Computed values

Formula, Space group, Case, Functional, Remark, Result
Rb2Cu2Mn2TeS3, C2, -, PBEsol, not the ground state, formation energy -0.62 eV per atom
WNi6Ga, P4/mmm, -, PBEsol, -, density of states within about 0.4 eV of the Fermi level 0.728 states/eV per atom
MoMn2Al(110) surface, P4/mmm, 4.2 Å thick, PBEsol, doubtful, net magnetic moment 0.75 μB per atom
MgZr2Rh, P4mm, -, PET-OMAD-S (machine-learned potential), -, formation energy -0.38 eV per atom
Tl3InCu2Cl4Br4, Amm2, -, PBEsol, -, density of states within about 0.4 eV of the Fermi level 0.407 states/eV per atom
Pd3Te2(110) surface, Cmcm, 7.4 Å thick, PET-OMAD-S (machine-learned potential), -, surface energy 0.77 J/m²
Au3SnBi3, -, "film, in (10-11) orientation,, around 14 Å in thickness, indices relative to the ordered structure's axes, outermost Bi exchanged for Pb", PBEsol, -, mean distance to the nearest neighbour 2.819 Å; height between the outermost atoms 11.49 Å; distance from a replaced site to the nearest atom of the rest of the film 2.848 Å
LaCoAl, C2/m, -, WC, doubtful: it includes the strain energy of another functional's geometry, formation energy -0.36 eV per atom
Ba2Au3CuAs4, C222, "Ge substituting for As (site 3 of 3), 1 in 12", PBEsol, -, density of states within about 0.4 eV of the Fermi level 0.357 states/eV per atom
Ni9Sn2Sb, I4/mmm, "neutral tin vacancy, 48-atom cell, chemical potentials of the pure elements", HSE06, doubtful: it includes the strain energy of another functional's geometry, formation energy 3.65 eV
Cs2PdS2, Immm, -, HSE06, doubtful, mean electron effective mass 1.30 electron masses
La5In3O, Fmmm, "Ge substituting for In (9-fold site), 1 in 12", r²SCAN+rVV10, "doubtful: the average over energy may be far from the value at the Fermi level itself, and can even change the other way", density of states within about 0.4 eV of the Fermi level 0.840 states/eV per atom
Ta3Mo3C4, P4mm, "neutral molybdenum vacancy (site 1 of 3), 40-atom cell, chemical potentials of the pure elements", PBEsol, -, formation energy 3.12 eV
Ti5Ge3, P-31m, -, HISS, -, density of states within about 0.4 eV of the Fermi level 0.392 states/eV per atom
Ni3Sn-type Ti3In, -, "substitutional tungsten impurity at the titanium site, 1 in every 18 substituted", HISS, -, density of states within about 0.4 eV of the Fermi level 0.647 states/eV per atom
HfZrV4, F-43m, "neutral hafnium vacancy, 24-site supercell", AM05, -, density of states within about 0.4 eV of the Fermi level 1.448 states/eV per atom
Ti2Ga5(100) surface, P4/mbm, 18.1 Å thick, v2-sregTM, -, work function 3.94 eV
Mg2Zn4S5Se, Cm, "neutral sulfur vacancy (site 3 of 5), 36-atom cell, chemical potentials of the pure elements", SevenNet-0 (machine-learned potential), -, formation energy 4.12 eV
HfTiIr2Ni4Ge4, I4mm, -, BLYP, doubtful: it includes the strain energy of another functional's geometry, formation energy -0.22 eV per atom
Mg5Cu4Zn, P4/mmm, -, WC, doubtful: it includes the strain energy of another functional's geometry, formation energy -0.06 eV per atom
In2AsSb, C2/m, -, PBEsol, -, density of states within about 0.2 eV of the Fermi level 0.513 states/eV per atom
MgAgCu2, -, "film, in (100) orientation,, thickness ≈ 10 Å, indexed as {110} in the underlying tetragonal cell", SOGGA, -, calculated band gap 0.00 eV
wurtzite-derived MgGeN2, -, "substitutional cobalt impurity at the germanium site, dopant: Co, 25%", r2SCAN, -, net spin moment of the cell 5 μB; largest spin moment on one atom 2.937 μB
cubic TiAl3(111) surface, -, 9.1 Å thick, r²SCAN+rVV10, -, density of states within about 0.2 eV of the Fermi level 0.370 states/eV per atom